First-principles data

1. InGaZnO<sub>4</sub> (amorphous, low density, 4.75 g/cm³), Zn atom (neighbours O at 1.85, 1.90 and 1.94 Å; nearest metal Ga at 2.99 Å; 2.65 Å from the defect) at interstitial H (charge +1; as a hydroxyl; nearest metals Ga at 2.4 Å, Zn at 2.5 Å, Zn at 2.7 Å, Zn at 2.7 Å and Zn at 3.2 Å): HSE06 on r2SCAN geometries (remark: such values missed their lab check; a learned potential made the glass) ⁶⁷Zn quadrupole coupling C_Q (eQV_zz/h) 51.0 MHz, EFG asymmetry parameter η 0.52